DFT results

Mn4GaAlB4 (Cmmm), +2% biaxial strain in the (010) plane; DFT (PBEsol); lattice constant a 2.939 Å; lattice constant b 10.87 Å; lattice constant c 5.731 Å; density 6.525 g/cm³; mean distance to the nearest neighbour 2.004 Å; shortest distance from Mn to its first shell of neighbours 2.144 Å
Zr4Hf3N7 (#12); PET-MAD-S 1.6 (machine-learned potential); formation energy -2.0 eV per atom
InOCl, atomically thin sheet, both in-plane lattice constants changed by +1.2%; DFT (PBE); mean distance to the nearest neighbour 2.316 Å; height between the outermost atoms 5.618 Å; shortest distance from O to its first shell of neighbours 2.192 Å; longest distance from O to its first shell of neighbours 2.261 Å
Ga3TeSe2 (#8), -1.2% biaxial strain parallel to (001); PBE+D3(BJ); electron effective mass 0.09 electron masses
brookite TiO2 (#61); GFN1-xTB (tight binding); lowest optical phonon at the zone centre (negative if imaginary) 84.60 cm⁻¹
Al2SeS (#187); r2SCAN meta-GGA (remark: doubtful: it includes the strain energy of another functional's geometry); formation energy -0.9 eV per atom
GeSi5N8 (Pm), +2.4% biaxial strain in the (010) plane; LAK; computed band gap 4.8 eV
GaAlSb2 (#8); PET-MAD-S 1.6 (machine-learned potential) (remark: without LO-TO splitting); highest zone-center phonon 327 cm⁻¹